hybrid DFT (HSE06) run on (010) HgCd4Se2Te3 surface [R3m, No. 160], 4.5 Å film finished: theoretical smallest direct gap = 2.546 eV
r2SCAN-L run on Pd2W [I4/mmm, No. 139], neutral Pd-on-W antisite (Pd_W), 27-atom cell, Pd-rich (remark: doubtful: it includes the strain energy of another functional's geometry) finished: defect formation energy = -0.11 eV
DFT (r2SCAN) run on CdIn2SnAs4 [I-42m] finished: incompressibility = 56 GPa
DFT (r2SCAN) run on CuPdLaCa [Pm, No. 6] finished: N(E) within ~0.4 eV of EF = 0.645 states/eV per atom, Hill shear modulus = 19.34 GPa, Young's modulus E in the Hill approximation = 51.75 GPa, VRH Poisson's ratio = 0.338, vL (polycrystal) = 3.654 km/s, isotropic aggregate VS = 1.809 km/s
r2SCAN+D3(BJ)-ATM run on Cs2RbNbOF5 [I4mm], (100) surface, 9.9 Å film finished: surface formation energy = 0.36 J/m²
rVV10 run on SnMgO2 [Aem2, No. 39], neutral F interstitial defect (F_i), 32-atom cell finished: largest displacement magnitude among host-lattice atoms = 0.196 Å
DFT (PBEsol) run on (010) Ag2GeTe3 surface [Cmc2_1, No. 36], 7.6 Å film finished: ionization energy = 5.02 eV
DFT (r2SCAN) run on Ti2Hf2GeSi7 [C2, No. 5], substitutional As on the Ge site (As_Ge), 1 in 4 finished: N(E) within ~0.4 eV of EF = 0.300 states/eV per atom
DFT (r2SCAN) run on TaB (tantalum monoboride) [Cmcm, No. 63], substitutional Nb on the Ta site (Nb_Ta), 12.5% Nb finished: N(E) within ~0.4 eV of EF = 0.202 states/eV per atom
DFT (PBEsol) run on PtCo3W2Ti2Si8 [C2/m, No. 12] finished: average volume per atom = 13.3 Å³ per atom
vdW-DF3-opt1 run on (100) InCuPd2 surface [I4/mmm, No. 139], 10.1 Å film (remark: doubtful) finished: N(E) within ~0.2 eV of EF = 0.378 states/eV per atom
DFT (r2SCAN) run on D019 Ir3Mo, substitutional Zr on the Ir site (Zr_Ir), 16.7% Zr finished: a-axis lattice constant = 5.592 Å, unit-cell edge length c = 4.489 Å, average distance from the impurity site to the 12 nearest atoms = 2.802 Å, per-atom volume change ΔV/V0 = 5.686 %
hybrid DFT (HSE06) run on GaInO3 II, substitutional Re on the Ga site (Re_Ga), 12.5% Re finished: theoretical maximum bandgap in the neighbourhood of the Fermi energy = 1.873 eV, theoretical HOMO-LUMO gap = 0.252 eV; vs expt.: undoped GaInO3 (β-Ga2O3 type, C2/m): band gap = 3.3 eV (approximate)
hybrid DFT (HSE06) run on AlCu2Ca [R-3m, No. 166], neutral Cu self-interstitial (Cu_i), 32-atom cell, from the pure elements (remark: doubtful: it includes the strain energy of another functional's geometry) finished: defect formation energy = 0.70 eV
hybrid DFT (HSE06) run on HfSc4Y [Amm2, No. 38] (remark: doubtful: it includes the strain energy of another functional's geometry) finished: E_f = 0.05 eV/atom
DFT (PBEsol) run on NpAsS [P4/nmm, No. 129] finished: E_f = -1.06 eV/atom
PET-OMAD-S (machine-learned potential) run on CdAuKSe2 [P-1, No. 2], neutral Au self-interstitial (Au_i), 30-atom cell, from the pure elements finished: defect formation energy = 0.92 eV
DFT (r2SCAN) run on Bi2Ba5P [P-1, No. 2], substitutional Se on the P site (Se_P), 1 in 4 finished: a-axis lattice constant = 8.091 Å, unit-cell edge length b = 9.347 Å, unit-cell edge length c = 10.31 Å, average distance from the impurity site to the 6 nearest atoms = 3.301 Å, per-atom volume change ΔV/V0 = -0.067 %
DFT (PBEsol) run on (100) Pd6MnV2 surface [C2/m, No. 12], 8.1 Å film (remark: doubtful) finished: theoretical Eg = 0.00 eV
DD-RSH-CAM run on Al2Ga6N5P3 [Pm, No. 6], neutral vacancy on the Ga sublattice (V_Ga) (site 2 of 6), 32-atom cell (remark: doubtful) finished: theoretical HOMO-LUMO gap = 0.000 eV, total spin moment ms of the cell = 1 Bohr magnetons
PET-OMat-S (machine-learned potential) run on Ni6Co2FeMn [P2_1/m, No. 11] finished: Hill shear modulus = 84.86 GPa, Young's modulus E in the Hill approximation = 219.9 GPa, Γ-point frequency of the computational cell's topmost phonon branch = 290.9 1/cm, mixing enthalpy with respect to P21/m MnFe3Ni6 and P21/m MnCo3Ni6 = -6.763 meV/atom, VRH Poisson's ratio = 0.296, vL (polycrystal) = 5.812 km/s
optB88-vdW run on Zn5Ag2Au5 [C2/m, No. 12], neutral Zn-on-Au antisite (Zn_Au) (next to 2 Ag, 3 Au and 7 Zn), 36-atom cell, from the pure elements (remark: doubtful: it includes the strain energy of another functional's geometry) finished: defect formation energy = 0.27 eV
PET-MAD-S 1.6 (machine-learned potential) run on CuPd8Si2 [Immm, No. 71] finished: E_f = -0.42 eV/atom
DFT (r2SCAN) run on Pb2SnSi3C4Ge2 [P1, No. 1] finished: average volume per atom = 17.3 Å³ per atom
optB88-vdW run on PdNiCo6Fe [Cm, No. 8] (remark: doubtful: it includes the strain energy of another functional's geometry) finished: mixing enthalpy with respect to C2/m FeCo6Pd2 and C2/m FeCo6Ni2 = 4.899 meV/atom
DFT (PBEsol) run on Ir2SrSi2, (100) film, about 8 Å thick (on the ordered crystal's own axes) finished: N(E) within ~0.2 eV of EF = 0.564 states/eV per atom
HSE12s run on NbPd2Al [P4/mmm], Hg substituting for Al, 1 in 8 (remark: doubtful: the average over energy may be far from the value at the Fermi level itself, and can even change the other way) finished: N(E) within ~0.4 eV of EF = 0.495 states/eV per atom
r2SCAN+rVV10 run on CrN2 [P-6m2], (11-20) surface, 8.0 Å film (remark: doubtful: it includes the strain energy of another functional's geometry) finished: surface formation energy = 2.81 J/m²
DD-r2SCANH run on Al6PAs5 [C2, No. 5], neutral vacancy on the Al sublattice (V_Al) (site 1 of 3), 48-atom cell finished: theoretical maximum bandgap in the neighbourhood of the Fermi energy = 1.025 eV, theoretical HOMO-LUMO gap = 0.905 eV, total spin moment ms of the cell = 3 Bohr magnetons, highest spin moment of any atom = 0.321 Bohr magnetons
hybrid DFT (HSE06) run on TiAg2Al, (110) film, about 8 Å thick, with Nb for the outermost Ti finished: theoretical Eg = 0.00 eV
BEEF-vdW run on (11-20) BaSbAsO6 surface [P312, No. 149], 7.7 Å film (remark: doubtful: it includes the strain energy of another functional's geometry) finished: surface formation energy = 0.86 J/m²
DFT (PBEsol) run on VSc2MgO6 [P1, No. 1], neutral Ar interstitial defect (Ar_i), 30-atom cell, from the pure elements finished: defect formation energy = 6.17 eV